Calculated properties

| Formula | Case | Theory | Remark | Transition level above valence band of 4H-SiC (0/-1) [eV] |
|---|---|---|---|---|
| O vacancy with added N near the interface of nitrided SiO2 on the polar faces of 4H-SiC | 0.9 Å into the amorphous SiO2 from interface 1, the Si face, (0001), of 4H-SiC against nitrided SiO2 | HISS | one site in one model; the same calculation in HSE06 missed its lab check | 1.78 |